Calculated properties

NaSnF2Br in P21/m, (010) surface, 8.1 Å film by HSE06 -> VBM depth below vacuum 6.2 eV
tetragonal CuPdAsO(1 0 0) in #129, slab thickness = 5.8 Å by LDA -> density of states within about 0.2 eV of the Fermi energy 0.769 states/eV per atom